Simulation summary

r2SCAN meta-GGA gives an O atom (bonded to 4 In; 3.98 Å from the defect) at interstitial H (charge -1; as H on metal; nearest metals Ga at 1.7 Å, In at 1.8 Å, Zn at 2.7 Å, In at 3.2 Å and In at 3.3 Å) in amorphous mixed oxide of indium, gallium and zinc in the atomic proportions 3:1:1 (remark: not checked against measurements; a learned potential made the glass; usually not the lowest form at this charge; without the cell's charged background, about 0.2 eV higher per unit of positive charge; with the core hole its sign may differ) an initial-state O 1s binding-energy shift (relative to its element's mean in the defect-free film) of 0.28 eV and an initial-state O 1s binding-energy shift (relative to the same atom without the defect) of -0.10 eV.
RPBE ΔSCF on r2SCAN+rVV10 geometries predicts that a C atom (in C4F6; bonded to 2 F and 2 C; one of 2 alike) of reacted octafluorocyclobutane (split into C4F6 (on Ti) and 2 × F (on Ti)) on clean (100)-oriented TiN surface (adsorbate coverage of 0.86 per nm²) (remark: its lab check passed, but had no case like this; other products may be lower) has a core-level C 1s binding energy (from the Fermi level, calibrated to one measured line) of 290.83 eV.
r2SCAN meta-GGA predicts that the L12 Al3Sc Σ5 (210)[001] symmetric tilt boundary with W replacing Sc (0.89 at/nm² of solute) (remark: not checked against measurements) has a segregation energy from the same sort of site in bulk Al3Sc (negative if bound) (most stable site) of -0.43 eV.
r2SCAN-D4/SMD//B3LYP-D4 gives aqueous Ge–O cleavage of GeH3-OH by the HF/H3O⁺ pair (explicit solvation by 3 extra waters, 1 molar etchant in preassociated form, associative channel) (remark: this method missed its lab check) a Gibbs energy of the reactant complex relative to the separated reactants (25 °C) of 14.3 kJ/mol, a Gibbs energy of the intermediate relative to the separated reactants (adduct, 25 °C) of 9.6 kJ/mol, a Gibbs energy of the second transition state relative to the separated reactants (Ge-O breaks, 25 °C) of 14.0 kJ/mol and a Gibbs energy of the product complex relative to the separated reactants (25 °C) of 4.8 kJ/mol.
r2SCAN meta-GGA predicts that In-W-O in the amorphous phase, cation composition In:W = 14:1 (remark: a learned potential made the glass; not checked against measurements) has a share of linked metal-oxygen polyhedra that share a corner of 67 %, a share of linked metal-oxygen polyhedra that share an edge of 32 % and a share of linked metal-oxygen polyhedra that share a face of 1 %.
RPBE on rescaled rev-vdW-DF2 geometries predicts that Si-terminated IrSi(011) with one Si atom in the surface plane replaced by Sb (axis convention b < a < c) (remark: the same calculation in rev-vdW-DF2 missed its lab check on pure metals) has a substitution energy (Sb taken from gaseous SbH3 minus 3/2 H2, Si returned to solid Si) of -1.14 eV.
scalar-relativistic LDA predicts that the K + Pd system (two neutral atoms in free space) (lowest-lying state found, measured from the free-atom dissociation limit) (remark: not checked against measurements) has an interaction energy (0.25 Å apart) of 9148.9 eV, an interaction energy (0.3 Å apart) of 6097.9 eV, an interaction energy (0.35 Å apart) of 4152.8 eV, an interaction energy (0.4 Å apart) of 2892.7 eV, an interaction energy (0.45 Å apart) of 2083.1 eV and an interaction energy (0.5 Å apart) of 1538.9 eV.
r2SCAN+rVV10 gives the band of the Mo-Cl stretch of Cl bonded to Mo (one mode per cell) at the reacting site after the step O-MoCl4* + H2O + H2O → O-MoCl3(OH)* + HCl + H2O (earlier: MoCl5 binds at O-H and loses Cl as HCl) on Q³ α-cristobalite SiO2(101) surface (4.9 SiOH nm⁻²) (1.6 nm² supercell) (remark: not checked against measurements; the product may have lower forms; less sure, as it couples to atoms that were held) an infrared intensity (per cell, field normal to the surface) of 15 km/mol.
transition-state theory on r2SCAN+rVV10 gives the reaction B-O + HF → B-F + H-O of one molecule with one B-O bond in borosilicate glass with four B to 15 Si (modelled as Si30B8O72) (at one 1.37 Å bond picked for a low transition state, with the attacked B bonded to 3 O, and the leaving O to 1 B and 1 Si at an angle of 124° to the bond) (remark: not checked against measurements; the glass is a bond-switching model; may be several orders of magnitude too high; no tunnelling or back reaction) a log10 of the rate constant in s⁻¹ (once the molecule is beside the bond, 25 °C) of -1.2 and a log10 of the rate per bond in s⁻¹ (in equilibrium with the gas at 1 bar, 25 °C) of -1.2.
HSE06 on r2SCAN+rVV10 geometries gives antipolar orthorhombic (Pbca) HfO2 with Ba on 3.12% of the cation sites and compensating vacancies on 1.56% of the O sites (clamped to the polar phase's (001) plane at +1% biaxial strain, in its own lowest orientation, one quasi-random Hf31BaO63 cell) (remark: not checked against measurements) an energy relative to the polar Pca21 film of -15.1 meV per formula unit.
scalar-relativistic PBE0 gives the Ar + La system (two neutral atoms in free space) (lowest electronic state found, head-on collision, vs. center-of-mass energy) (remark: not checked against measurements) a distance of closest approach (at 1 eV) of 2.459 Å, a distance of closest approach (at 3 eV) of 2.169 Å, a distance of closest approach (at 10 eV) of 1.819 Å, a distance of closest approach (at 30 eV) of 1.496 Å, a distance of closest approach (at 100 eV) of 1.155 Å and a distance of closest approach (at 300 eV) of 0.863 Å.
r2SCAN meta-GGA gives an In atom (bonded to 5 O; to 6 O without the defect; 2.51 Å from the defect) (the lower in coupling of 2 such) at an O vacancy (charge +2; the missing O was bonded to 3 In and 2 Zn; nearest metals In at 2.5 Å, In at 2.5 Å, Zn at 2.5 Å, In at 2.6 Å and Zn at 2.7 Å) in amorphous In-Zn oxide (In:Zn = 1:5) (remark: such values missed their lab check, which had only other elements; a learned potential made the glass) a quadrupole coupling C_Q of ¹¹⁵In of 106 MHz and a field-gradient asymmetry η of 0.19.